DFT results

## Ba3Sc2O6 in I4/mmm, ion: O, by: vacancy, directions: 1
a search for hops corrected in HSE06 (with a learned potential, which alone relaxed some or all structures) results
migration barrier for O by vacancies along the easiest path, by HSE06: 0.45 eV